When imidazole adsorbed on amorphous SiO₂ with 4.1×10¹⁴ OH/cm² (1.45 nm² cell) is calculated with transition-state theory on r2SCAN+rVV10 (remark: not checked against measurements; one patch of a glass that a learned potential made; the slab has a lower form), the Arrhenius activation energy of molecular desorption (250 °C) is 1.21 eV, the log10 of the prefactor of molecular desorption in s⁻¹ (250 °C) is 17.0, the log10 of the rate constant of molecular desorption in s⁻¹ (150 °C) is 2.6, the log10 of the rate constant of molecular desorption in s⁻¹ (250 °C) is 5.3, the log10 of the rate constant of molecular desorption in s⁻¹ (350 °C) is 7.2 and the log10 of the rate constant of molecular desorption in s⁻¹ (450 °C) is 8.5.
We ran r2SCAN ΔSCF on an O atom (bonded to 4 Hf at 2.14 to 2.81 Å and 1 Ta at 2.16 Å; 2.0 Å into the amorphous HfO2 from the electrode's outer plane) in a stack of TaN(001)/a-HfO₂/TaN(001) stack (remark: atoms' shifts narrowly missed their lab check; one small model of the interface; the oxide's binding energies are probably too high) and found that its core-level O 1s binding energy (from the Fermi level, calibrated to one measured line) is 531.08 eV.